DFT results

## VMoSe2Te2 in P3m1
HSE06 results
calculated VBM–CBM gap: 0.0 eV